Calculated properties

crystal	case	functional	remark	result
an N vacancy with added O near the interface of Si3N4 on Si(001)	0.3 Å into the amorphous Si3N4 from interface 1	r²SCAN	one site in one model; the carrier is trapped on other atoms nearby; the defect moves or rebonds away from this site; includes a wider rearrangement of the stack; not checked against measurements	binding energy (positive if bound) relative to a free O atom (charge 0 before and after) 9.23 eV
selenium vacancy with an added oxygen atom near the interface of amorphous Al2O3 on monolayer WSe2	d = 1.6 Å from interface 1 into ML WSe2	HISS	one site in one model; includes a wider rearrangement of the stack; not checked against measurements	binding energy (positive if bound) relative to a free O atom (charge 0 before and after) 7.03 eV; binding energy (positive if bound) relative to a free O atom (charge -1 before and after) 6.13 eV; binding energy (positive if bound) relative to a free O atom (Fermi level at the VBM of monolayer WSe2) 7.03 eV; binding energy (positive if bound) relative to a free O atom (Fermi level at mid-gap of monolayer WSe2) 7.03 eV